Simulation summary

[PBEsol] Zn4SiGeO8 [#82]: volume = 11.7 Å³ per atom
[r2SCAN] AuCuIn [#107]: density of states within about 0.4 eV of the Fermi level = 0.283 states/eV per atom
[r2SCAN] IrIn2BiO8 [#65] (remark: not the ground state): lattice constant a = 6.732 Å, lattice constant b = 6.913 Å, lattice constant c = 6.536 Å
[MACE-MPA-0 (machine-learned potential)] C40 tungsten disilicide, P incorporated on the Si sublattice, sublattice concentration 1/18: substitution energy = 0.40 eV
[r2SCAN] Ag2HgSnSSe3 [#8], In incorporated on the Hg sublattice, sublattice concentration 1/4: lattice constant a = 8.337 Å, lattice constant b = 8.601 Å, lattice constant c = 7.390 Å, mean distance from the doped site to its 4 nearest neighbours = 2.613 Å, change in volume per atom = 0.613 %
[MACE-MPA-0 (machine-learned potential)] CsB3H3 [#225], neutral H vacancy defect, 28 atoms per supercell, pure elements as reference: formation energy = 1.80 eV
[MACE-MPA-0 (machine-learned potential)] Ca3Ni4Si4N3 [#139]: elastic constant C44 = 56.36 GPa, Poisson's ratio (Hill average) = 0.291
[PBEsol] PtAuAgZn [#99], Fe incorporated on the Pt sublattice, sublattice concentration 1/8: substitution energy = 1.27 eV